First-principles data

Task: estimate the WC result for Ta2Nb3W (Cmmm) (remark: doubtful: it includes the strain energy of another functional's geometry).
Answer: energy of mixing ΔE$_{mix}$ (reference states: Nb$_5$W and Ta$_5$W, both in space group Cmmm) -0.295 meV/atom

Q: What does BEEF-vdW give for Au2 Ba1 Mg1 (R$\bar{3}$m)?
A: The near-Fermi-level density of states (DOS, window half-width ≈ 0.2 eV) is 0.493 states/eV per atom and the mean magnitude of the group velocity on the Fermi surface is 6.265 10⁵ m/s.

Q: What does M06 give for InGaAl2P2Sb2 (P2)?
A: The calculated energy gap is 1.40 eV.

Q: What does PET-OMat-S (machine-learned potential) give for Al6 As4 Ga1 P3 (R3m)?
A: The single-crystal elastic constant C44 is 37.23 GPa, the Poisson's ratio ν$_H$ in the Hill approximation is 0.254, the theoretical Vickers hardness (H$_v$, empirical model) is 6.400 GPa, the longitudinal wave velocity of the polycrystalline aggregate is 6.229 km/s, the S-wave velocity of the polycrystalline material is 3.578 km/s and the Debye temperature Θ$_D$ from the average sound velocity is 419.9 K.

Q: What does DFT-PBEsol give for Ti2Ru4IrAl3 (P4mm)?
A: The room-temperature resistivity is 15.3 μΩ-cm.

Q: What does PBEsol+DMFT give for PtRh (Pmmn)?
A: The calculated energy gap is 0.00 eV.

Q: What does hybrid DFT (HSE06) give for Ba2 Co1 Ga1 (R3m)?
A: The near-Fermi-level density of states (DOS, window half-width ≈ 0.2 eV) is 0.870 states/eV per atom.

Task: estimate the DFT (r2SCAN) result for Ag2HgSnS2Se2 (Fmm2).
Answer: formation energy from the elements -0.30 eV per atom

Task: estimate the DFT-PBEsol result for Pb2 S1 Se2 Zn1 (Imm2).
Answer: lowest zone-centre optic mode frequency (negative when imaginary) 33.67 cm⁻¹

Task: estimate the LAK result for TiNbFe (Imma).
Answer: near-Fermi-level density of states (DOS, window half-width ≈ 0.2 eV) 0.834 states/eV per atom

Q: What does rVV10 give for ordered Hf$_{0.5}$Zr$_{0.5}$SeTe (P$\bar{3}$m1)?
A: The single-crystal elastic constant C33 is 43.96 GPa, the single-crystal elastic constant C44 is 12.15 GPa and the Poisson's ratio ν$_H$ in the Hill approximation is 0.238.

Q: What does r²SCAN+rVV10 give for Z phase (TaCrN) (+0.75% biaxial strain in the (001) plane)?
A: The near-Fermi-level density of states (DOS, window half-width ≈ 0.2 eV) is 0.357 states/eV per atom, the total energy per atom referenced to zero strain is 3.030 meV/atom and the avg. in-plane stress (+ = tension) is 5.914 GPa.

Task: estimate the optB86b-vdW result for SrPdSi (P63/mmc).
Answer: formation energy from the elements -0.67 eV per atom

Q: What does DFT (r2SCAN) give for Rb3GaP2O8 (C2/m)?
A: The static dielectric constant is 8.9.

Task: estimate the PET-MAD-S 1.6 (machine-learned potential) result for germanium disulphide (Pnnm) (remark: without LO-TO splitting).
Answer: maximum zone-center phonon frequency (no LO-TO splitting) 491 cm⁻¹

Task: estimate the DFT-PBEsol result for La1 Mg1 Sn1 (P6$_3$/mmc).
Answer: single-crystal elastic constant C33 64.68 GPa, single-crystal elastic constant C44 49.66 GPa, direction-averaged ω$_p$ 2.818 eV, ab-plane unscreened plasma frequency 2.492 eV, c-axis Drude plasma frequency 3.376 eV and (ρλ)_avg over directions 21.49 10⁻¹⁶ Ω m²